First-principles data

Formula & Symmetry & System & Theory & Remark & Result \\
\hline
wurtzite aluminum nitride & P6_3mc & N_{i} defect, charge +1, spin 1, about Cs symmetry, nucleus: Al with 4 N at 1.84 to 1.89 Å, 1.89 Å from the atom with the most spin, mean of 2 alike & r²SCAN on HSE06 geometries & - & e²qQ/h of ²⁷Al 12.5 MHz; Voronoi spin population of the atom 0.026 electrons \\
sapphire (aluminum oxide) & - & (Ge_{Al} + V_{Al}) complex, charge +1, spin 3/2, about C3 symmetry, nucleus: Al with 6 O at 1.79 to 2.04 Å, 1.94 Å from the atom with the most spin, mean of 3 alike & DD-PBE0 on HSE06 geometries & a state with opposed spins is lower; the ground state is unsure; the sign means little, as η is near 1 & e²qQ/h of ²⁷Al 3.01 MHz \\